Q: What does HSE06 + spin-orbit coupling give for holes in Bi2Ge3Te6 [R-3m]?
A: The maximum S²σ/τ at 300 K is 40 ×10¹⁰ W/(m K² s), the maximum S²σ/τ at 600 K is 67 ×10¹⁰ W/(m K² s) and the maximum S²σ/τ at 900 K is 80 ×10¹⁰ W/(m K² s).

Q: What does HSE06 + spin-orbit coupling give for p-type conduction in Ba$_2$Lu$_2$O$_5$ [Ima2, No. 46]?
A: The maximum S²σ/τ at 600 K for abs(S) ≥ 100 μV/K is 17 ×10¹⁰ W/(m K² s).

Task: estimate the HSE06 + spin-orbit coupling result for free carriers (electrons) in AsGePZn [R3m, No. 160].
Answer: maximum S²σ/τ at 600 K for abs(S) ≥ 100 μV/K 29 ×10¹⁰ W/(m K² s)

Task: estimate the HSE06 + spin-orbit coupling result for holes in BaSr4S5 [Immm].
Answer: maximum S²σ/τ at 300 K for abs(S) ≥ 100 μV/K 15 ×10¹⁰ W/(m K² s)

Task: estimate the r2SCAN + spin-orbit coupling result for free carriers (electrons) in AuCuSe$_4$ [P2$_1$/m, No. 11] (remark: The undoped crystal's own electrons and holes change the coefficient by 10 μV/K or more up to 10¹⁸ per cm³ at 300 K, up to 10¹⁹ at 600 K and up to 10²⁰ at 900 K, and the second set's often at heavier doping and lower temperature too. Those values hang on the gap, and on giving electrons and holes the same relaxation time. r2SCAN usually makes a gap too narrow. HSE06 gives these bands a gap of 0.52 eV).
Answer: maximum S²σ/τ at 300 K for abs(S) ≥ 100 μV/K 4.4 ×10¹⁰ W/(m K² s)

Q: What does HSE06 + spin-orbit coupling give for p-type conduction in BaF$_5$Y [C2/c, No. 15] (remark: The holes are so heavy that they may hop rather than move in bands, which the calculation assumes)?
A: The maximum S²σ/τ at 900 K is 11 ×10¹⁰ W/(m K² s).

Q: What does r2SCAN + spin-orbit coupling give for free carriers (electrons) in Ge$_3$SeTe$_2$ [P3m1, No. 156] (remark: The undoped crystal's own electrons and holes change the coefficient by 10 μV/K or more up to 10¹⁸ per cm³ at 600 K and up to 10¹⁹ at 900 K, and the second set's often at heavier doping and lower temperature too. Those values hang on the gap, and on giving electrons and holes the same relaxation time. r2SCAN usually makes a gap too narrow. HSE06 gives these bands a gap of 0.57 eV)?
A: The maximum S²σ/τ at 900 K is 260 ×10¹⁰ W/(m K² s).

Q: What does r2SCAN + spin-orbit coupling give for p-type conduction in melilite-type Ge$_2$O$_7$Sr$_2$Zn (remark: The holes are so heavy that they may hop rather than move in bands, which the calculation assumes)?
A: The maximum S²σ/τ at 300 K is 9.8 ×10¹⁰ W/(m K² s) and the maximum S²σ/τ at 600 K is 13 ×10¹⁰ W/(m K² s).

Q: What does HSE06 + spin-orbit coupling give for free carriers (electrons) in Bi$_2$S$_6$Sr$_5$Te$_2$ [P-3m1, No. 164]?
A: The maximum S²σ/τ at 300 K is 1.9 ×10¹⁰ W/(m K² s), the maximum S²σ/τ at 600 K is 3.4 ×10¹⁰ W/(m K² s) and the maximum S²σ/τ at 900 K is 5.2 ×10¹⁰ W/(m K² s).

Q: What does HSE06 + spin-orbit coupling give for holes in Mg15ZnO16 [P4/mmm]?
A: The maximum S²σ/τ at 300 K is 12 ×10¹⁰ W/(m K² s), the maximum S²σ/τ at 600 K is 23 ×10¹⁰ W/(m K² s) and the maximum S²σ/τ at 900 K is 29 ×10¹⁰ W/(m K² s).

Task: estimate the HSE06 + spin-orbit coupling result for p-type conduction in HgNaO$_4$P [Cmcm, No. 63].
Answer: maximum S²σ/τ at 300 K 23 ×10¹⁰ W/(m K² s), maximum S²σ/τ at 600 K 42 ×10¹⁰ W/(m K² s) and maximum S²σ/τ at 900 K 48 ×10¹⁰ W/(m K² s)

Q: What does r2SCAN + spin-orbit coupling give for p-type conduction in HfS$_2$ [P6$_3$/mmc, No. 194] (remark: The undoped crystal's own electrons and holes change the coefficient by 10 μV/K or more up to 10¹⁸ per cm³ at 900 K, and the second set's often at heavier doping and lower temperature too. Those values hang on the gap, and on giving electrons and holes the same relaxation time. r2SCAN usually makes a gap too narrow. HSE06 gives these bands a gap of 1.82 eV)?
A: The maximum S²σ/τ at 900 K is 80 ×10¹⁰ W/(m K² s).